Ag₂CdSiS₄ [Pmn2₁], vacancy on the silicon sublattice by HSE06 (remark: further charges may be stable) → (+2/+1) charge transition level above the VBM 0.78 eV, (+2/+1) charge transition level below the CBM 1.43 eV, (+1/0) charge transition level above the VBM 0.87 eV, (+1/0) charge transition level below the CBM 1.33 eV, (0/-2) charge transition level above the VBM 1.14 eV, (0/-2) charge transition level below the CBM 1.06 eV
chalcopyrite zinc germanium arsenide, aluminum incorporated on the zinc sublattice by r2SCAN with HSE06 band edges (remark: further charges may be stable) → (+1/0) charge transition level above the VBM 1.03 eV, (+1/0) charge transition level below the CBM 0.00 eV
zircon-type hafnium silicate, boron incorporated on the oxygen sublattice by r2SCAN with HSE06 band edges (remark: further charges may be stable) → (0/-1) charge transition level above the VBM 4.52 eV, (0/-1) charge transition level below the CBM 2.72 eV, (-1/-2) charge transition level above the VBM 5.49 eV, (-1/-2) charge transition level below the CBM 1.76 eV, (-2/-3) charge transition level above the VBM 6.08 eV, (-2/-3) charge transition level below the CBM 1.16 eV
stannite Cu₂CdGeTe₄, praseodymium incorporated on the cadmium sublattice by HSE06 (remark: 4f levels left out) → (+1/0) charge transition level above the VBM 0.67 eV, (+1/0) charge transition level below the CBM 0.02 eV
Rb2GeS3 [C2/m], F on S's site, site 4i at 0.39 0 0.59 by r2SCAN+rVV10 with HSE06 band edges → (+1/-1) charge transition level above the VBM 2.21 eV, (+1/-1) charge transition level below the CBM 1.19 eV
baddeleyite (zirconia), defect pair of chlorine incorporated on the oxygen sublattice and niobium incorporated on the zirconium sublattice by HSE06 → (+4/+2) charge transition level above the VBM 0.41 eV, (+4/+2) charge transition level below the CBM 4.80 eV, (+2/+1) charge transition level above the VBM 3.40 eV, (+2/+1) charge transition level below the CBM 1.81 eV, (+1/0) charge transition level above the VBM 3.93 eV, (+1/0) charge transition level below the CBM 1.28 eV
YPSe₃S [P-1], vacancy on the selenium sublattice, on the 2i (0.12, 0.53, 0.77) site by DD-RSH-CAM (remark: further charges may be stable) → (+2/+1) charge transition level above the VBM 0.36 eV, (+2/+1) charge transition level below the CBM 2.23 eV, (+1/0) charge transition level above the VBM 0.83 eV, (+1/0) charge transition level below the CBM 1.76 eV
silicon-I, defect pair of substitutional phosphorus and substitutional zinc by HSE06 (remark: at or just beyond a band edge in HSE06) → (+1/0) charge transition level above the VBM 0.01 eV, (+1/0) charge transition level below the CBM 1.14 eV
rubidium tungstate [C2/m], chlorine incorporated on the oxygen sublattice, 8j, frac. coords. 0.14 0.27 0.08 by HSE06 (remark: further charges may be stable) → (+1/0) charge transition level above the VBM 4.14 eV, (+1/0) charge transition level below the CBM 2.03 eV, (0/-1) charge transition level above the VBM 5.08 eV, (0/-1) charge transition level below the CBM 1.10 eV
Cu2ZnSnS4 [I-42m], Sn on Zn's site by r2SCAN with HSE06 band edges (remark: further charges may be stable) → (+2/+1) charge transition level above the VBM 0.54 eV, (+2/+1) charge transition level below the CBM 0.62 eV, (+1/0) charge transition level above the VBM 0.80 eV, (+1/0) charge transition level below the CBM 0.36 eV
K2LiInAs2 [Cmce], interstitial H by r2SCAN+rVV10 with HSE06 band edges → (+1/-1) charge transition level above the VBM 1.05 eV, (+1/-1) charge transition level below the CBM 0.36 eV
rhombohedral AgBiSe2 [R-3m], N on Se's site by HSE06 → (0/-1) charge transition level above the VBM 0.00 eV, (0/-1) charge transition level below the CBM 0.72 eV
HP2-silicon disulfide, vacancy on the sulfur sublattice, atomic position 4e: 0.41, 0.14, 0.58 by HSE06 → (+2/0) charge transition level above the VBM 0.85 eV, (+2/0) charge transition level below the CBM 3.01 eV, (0/-1) charge transition level above the VBM 3.52 eV, (0/-1) charge transition level below the CBM 0.34 eV, (-1/-2) charge transition level above the VBM 3.85 eV, (-1/-2) charge transition level below the CBM 0.01 eV
MgMo₃S₄ [P-1], vacancy on the sulfur sublattice, on the 2i (0.4, 0.21, 0.14) site by HSE06 → (0/-1) charge transition level above the VBM 1.39 eV, (0/-1) charge transition level below the CBM 0.50 eV
Ag₂GeS₃ [Cmc2₁], hydrogen interstitial defect by HSE06 → (+1/-1) charge transition level above the VBM 1.30 eV, (+1/-1) charge transition level below the CBM 0.33 eV
alpha-calcium fluoride, sodium incorporated on the calcium sublattice by r2SCAN with HSE06 band edges (remark: further charges may be stable) → (0/-1) charge transition level above the VBM 2.61 eV, (0/-1) charge transition level below the CBM 6.84 eV